Calculations on the reaction OH* + BuSH → SBu* + H2O (BuSH = butanethiol) on α-cristobalite SiO2(101) with 4.9 single silanols per nm² (1.63 nm² cell) with HSE06-D3(BJ)//r2SCAN+rVV10 (remark: r2SCAN+rVV10 missed its lab check on barriers) yield an activation barrier relative to the adsorbed state of 1.56 eV and a ΔE‡ relative to the separated reactants of 0.79 eV.